Formula & System & Functional & Remark & Result \\
\hline
amorphous In-Zn-O with In:Zn = 1:5 & O atom (bonded to 4 Zn; 3.00 Å from the defect) (the higher in coupling of 2 such) at interstitial H (charge -1; as a hydroxyl; nearest metals Zn at 2.3 Å, Zn at 2.3 Å, In at 2.5 Å, Zn at 2.6 Å and Zn at 2.6 Å) & HSE06 on r²SCAN geometries & such values missed their lab check; a learned potential made the glass; it may ionize in a larger cell; metals trap two of the electrons, and in HSE06 such forms are almost never as stable as charge +1; includes a lasting rearrangement of the glass & quadrupole coupling C_Q of ¹⁷O 2.66 MHz \\
Be + Ca system (two neutral atoms in free space) & vs. E_cm, classical scattering on the repulsive part of V(r), lowest state found & scalar-relativistic CCSD(T) & not checked against measurements; less sure, as one determinant describes the pair poorly & momentum-transfer cross section (at 100 eV) 1.97 Å²; momentum-transfer cross section (at 300 eV) 0.929 Å²; momentum-transfer cross section (at 1000 eV) 0.355 Å²; momentum-transfer cross section (at 3000 eV) 0.128 Å² \\
gaseous Pt(acac)2 & name: bis(acetylacetonato)platinum & B2GP-PLYP-D3(BJ)//ωB97X-D3(BJ) & not checked against measurements & vertical ionization energy 7.50 eV; adiabatic ionization energy 7.32 eV; adiabatic electron affinity -0.02 eV; anion vertical detachment energy 0.19 eV \\
dimerized Si(100) (2×1) with a monolayer of F, one on each dimer atom & Cl atom (bonded to Si of the surface) of reacted ZrCl4 (split into Cl3FZr (with F from the slab, on F) and Cl (on Si)), adsorption density 0.85 nm⁻² & r²SCAN on r²SCAN+rVV10 geometries & other products may be lower & Bader charge of Cl (ground state) -0.72 e; Bader charge of Cl (with the core hole, counting its charge) -0.01 e; adsorbate's gain of Bader electrons with the core hole (which overstates the charge transfer) 0.24 \\